Computed values

Formula, Symmetry, Method, Remark, Result
tetragonal Zn7S5Se2, I-4m2, Stillinger-Weber (force field), -, bulk modulus 82 GPa
rhombohedral Nb5C2N3, R-3m, DFT-PBE, without LO-TO splitting, highest zone-center phonon 657 cm⁻¹
monoclinic scandium aluminate, C2/m, DFT-PBEsol, doubtful, hole mass (harmonic mean over directions) 2.215 m_e
rock-salt tin antimonide, Fm-3m, DFT-PBEsol, -, bulk modulus 59 GPa